First-principles data

* Al$_{3}$BN$_{4}$ (space group Cm, #8): DFT-r2SCAN average Bader charge of Al 2.49 e, average Bader charge of B 2.13 e, average Bader charge of N -2.40 e
* V$_{2}$Ca$_{4}$O$_{9}$ (space group P$\bar{3}$c1, #165): DFT-r2SCAN average Bader charge of Ca 1.58 e, average Bader charge of V 2.36 e, average Bader charge of O -1.23 e
* K3RhCl6 (space group P21/c): r²SCAN+rVV10 average Bader charge of K 0.86 e, average Bader charge of Rh 1.03 e, average Bader charge of Cl -0.60 e
* La$_{6}$GeSb$_{2}$Te$_{3}$ (space group C2/m, #12): r²SCAN+rVV10 average Bader charge of La 1.56 e, average Bader charge of Ge -1.94 e, average Bader charge of Sb -1.68 e, average Bader charge of Te -1.36 e
* La2AgTe4 (space group P21/m): r²SCAN+rVV10 average Bader charge of Ag 0.01 e, average Bader charge of La 1.73 e, average Bader charge of Te -0.87 e
* IrPtO$_{4}$ (space group P2/m, #10): DFT-r2SCAN average Bader charge of Pt 1.69 e, average Bader charge of Ir 1.88 e, average Bader charge of O -0.89 e
* Sc4NiAl (space group F-43m): DFT-r2SCAN average Bader charge of Sc 1.18 e, average Bader charge of Ni -2.68 e, average Bader charge of Al -1.73 e
* Cu(IO$_{3}$)$_{2}$·2H$_{2}$O (space group P2$_{1}$/c, #14): r²SCAN+rVV10 average Bader charge of Cu 1.31 e, average Bader charge of H 0.66 e, average Bader charge of I 2.71 e, average Bader charge of O -1.17 e
* pyrite-type OsTe$_{2}$: DFT-r2SCAN average Bader charge of Os -0.18 e, average Bader charge of Te 0.09 e
* SnInAu (space group Pnma, #62): DFT-r2SCAN average Bader charge of Au -1.05 e, average Bader charge of In 0.56 e, average Bader charge of Sn 0.48 e
* cadmium sulfite (CdSO3) (space group P21/c): DFT-r2SCAN average Bader charge of Cd 1.42 e, average Bader charge of S 2.62 e, average Bader charge of O -1.35 e
* CsNpP$_{2}$O$_{8}$ (space group P$\bar{3}$, #147): r²SCAN+U average Bader charge of Cs 0.93 e, average Bader charge of Np 2.90 e, average Bader charge of P 3.86 e, average Bader charge of O -1.44 e
* RuP$_{2}$O$_{7}$ (space group P$\bar{1}$, #2): DFT-r2SCAN average Bader charge of Ru 2.07 e, average Bader charge of P 3.88 e, average Bader charge of O -1.41 e
* AlZnPtNi (space group F$\bar{4}$3m, #216): DFT-r2SCAN average Bader charge of Ni -0.43 e, average Bader charge of Pt -2.08 e, average Bader charge of Zn 0.48 e, average Bader charge of Al 2.03 e
* Pa$_{3}$Sb$_{4}$ (space group I$\bar{4}$3d, #220): r²SCAN+rVV10 average Bader charge of Pa 1.55 e, average Bader charge of Sb -1.16 e
* C$_{11}$H$_{10}$N$_{2}$O$_{5}$ (space group P$\bar{1}$, #2): r²SCAN+rVV10 average Bader charge of C 0.40 e, average Bader charge of H 0.10 e, average Bader charge of O -0.92 e, average Bader charge of N -0.44 e